When CaHfCu4Al2 (space group P-6m2) is calculated with GGA-PBEsol, the V/N is 16.1 Å^3/atom. We ran HSE on Mn2P (space group P4/nmm) (remark: not the ground state; doubtful) and found that its lowest zone-centre optic mode frequency (negative when imaginary) is 110.1 cm⁻¹.